We ran DFT-PBEsol on Ba2SrIrSe6 in Fm-3m and found that its formation energy is -1.00 eV per atom.

When SrPdFeAl5 in Imm2 is calculated with DFT (r2SCAN), the formation energy is -0.41 eV per atom.

When Cs4Ta3NbO12 in Im-3m is calculated with DFT (r2SCAN), the formation energy is -2.61 eV per atom.

We ran PET-OMat-S (machine-learned potential) on La2YNi9 in R-3m and found that its formation energy is -0.34 eV per atom.